First-principles data

According to transition-state theory on r2SCAN+rVV10, the reaction SiH3CH3(g) → SiH3* + CH3* (dissociative adsorption; SiH3 goes to the Ge atom and CH3 to the Si atom) at neighbouring atoms of two dimers in one row (bare Si and bare Ge) on Si(001)-(2×1):H surface, apart from the reacting sites (2.36 nm² simulation cell) (remark: this method missed its lab check on barriers) has a log₁₀ of the first-order rate constant for reaction from the adsorbed state, in s⁻¹, at 800 °C of 7.1 and a log₁₀ of the first-order rate constant for reaction from the adsorbed state, in s⁻¹, at 1000 °C of 7.9.

According to transition-state theory on RPBE//r2SCAN+rVV10, the reaction O-SiCl3* + NH3 → O-SiCl2(NH2)* + HCl (co-reactant's ligand exchange; following O-H* + SiCl4 → O-SiCl3* + HCl; the grafted Si is bonded to one O of the surface) on hydroxylated (101) surface of α-cristobalite SiO2, 4.9 OH nm⁻², all single silanols (1.63 nm² simulation cell) (remark: r2SCAN+rVV10 missed its lab check on barriers; the products lie above the transition state) has a log₁₀ of the first-order rate constant for reaction from the adsorbed state, in s⁻¹, at 300 °C of 7.2 and a log₁₀ of the first-order rate constant for reaction from the adsorbed state, in s⁻¹, at 400 °C of 8.1.

According to transition-state theory on r2SCAN+rVV10, the reaction Si3H8(g) → Si2H5* + SiH3* (dissociative adsorption) at neighbouring atoms of two dimers in one row (bare Si and bare Si) on Si(001)-(2×1):H surface, apart from the reacting sites (2.36 nm² simulation cell) (remark: this method missed its lab check on barriers) has a log₁₀ of the first-order rate constant for reaction from the adsorbed state, in s⁻¹, at 800 °C of 10.7 and a log₁₀ of the first-order rate constant for reaction from the adsorbed state, in s⁻¹, at 1000 °C of 10.9.

At the transition-state theory on r2SCAN+rVV10 level, the reaction Hf-N-H* + AlMe3 → Hf-N-AlMe2* + CH4 (next cycle's ligand exchange; following N-H* + HfCl4 → N-HfCl3* + HCl and then N-HfCl3* + NH3 → N-HfCl2(NH2)* + HCl and then N-HfCl2(NH2)* + NH3 → N-HfCl(NH2)2* + HCl and then N-HfCl(NH2)2* + NH3 → N-Hf(NH2)3* + HCl; the grafted Hf is bonded to one N and two NH2 of the surface) on β-Si3N4(0001) with 6.0 NH2 and 6.0 NH per nm² (1.50 nm² cell) (remark: this method missed its lab check on barriers) shows a log₁₀ of the first-order rate constant for reaction from the adsorbed state, in s⁻¹, at 100 °C of -3.4, a log₁₀ of the first-order rate constant for reaction from the adsorbed state, in s⁻¹, at 200 °C of -0.1, a log₁₀ of the first-order rate constant for reaction from the adsorbed state, in s⁻¹, at 300 °C of 2.1 and a log₁₀ of the first-order rate constant for reaction from the adsorbed state, in s⁻¹, at 400 °C of 3.6.